Simulation summary

crystal, space group, theory, result
Sc4SbAs2Se, P2/m, r²SCAN, D(E_F) with spin-orbit interaction 0.27 per eV per atom
IrPt5Zn6, P2/m, r²SCAN, D(E_F) with spin-orbit interaction 0.26 per eV per atom; cohesive energy including spin-orbit coupling 3.93 eV/atom
Ag2AlGeTe4, Pmn21, r2SCAN+rVV10, D(E_F) with spin-orbit interaction 0.22 per eV per atom
Sr3Pa2ZrN6, C2/m, r²SCAN, D(E_F) with spin-orbit interaction 0.55 per eV per atom
Rb2CrNp2S6, C2/m, r2SCAN+rVV10, D(E_F) with spin-orbit interaction 0.31 per eV per atom
PtIn6Bi2, P-62m, r2SCAN+rVV10, D(E_F) with spin-orbit interaction 0.38 per eV per atom
Y2TaPd9, P4/mmm, r²SCAN, D(E_F) with spin-orbit interaction 0.13 per eV per atom
Ti5WIr4, P4/mmm, r²SCAN, D(E_F) with spin-orbit interaction 0.85 per eV per atom; cohesive energy including spin-orbit coupling 6.38 eV/atom